Computed values

[r2SCAN] Mg2Zn3O5 (space group Cm), Li substituting for Zn (site 3 of 3), 1 in 9: substitution energy = 0.9 eV